Computed values

crystal & symmetry & theory & remark & formation energy per atom [eV per atom] \\
\hline
InBiSe$_{2}$ & R3m, rhombohedral & RPA@r²SCAN & - & -0.4 \\
Ta$_{2}$Mo$_{2}$Se$_{5}$Te$_{3}$ & P3m1, trigonal & r²SCAN+rVV10 & - & -0.6 \\
Cd$_{2}$HgZn$_{3}$O$_{6}$ & P3m1, trigonal & TM & doubtful: it includes the strain energy of another functional's geometry & -1.0 \\
Cs$_{2}$Li$_{3}$At$_{5}$ & C2/m, monoclinic & r²SCAN+rVV10 & doubtful: it includes the strain energy of another functional's geometry & -1.5 \\